Computed values

| Formula | Space group | Method | Surface energy [J/m²] |
|---|---|---|---|
| KLaSbH (001) surface | P4/nmm, no. 129 | r2SCAN+rVV10 | 0.22 |
| Heusler ScCu2Al (110) surface | - | r2SCAN+rVV10 | 1.80 |